Crystal	Space group	Case	Functional	Remark	Result
ZnCo3	P4/mmm	(110) slab, film 3.6 angstroms in thickness	SOGGA	-	WF 4.5 eV
Na2SrO2	P-3m1	La substituting for Sr, 1 in 6	DSH	doubtful	total spin moment m_s of the cell 0.500 μB; maximum local spin moment 0.010 μB
CuV3	Cmmm	(010) slab, film 7.8 angstroms in thickness	vdW-DF-C09	-	DOS near E_F (about ±0.2 eV) 1.137 states/eV per atom
Ni3SrSi2	P6_3/mmc	-	HSE06	-	DOS near E_F (about ±0.4 eV) 0.326 states/eV per atom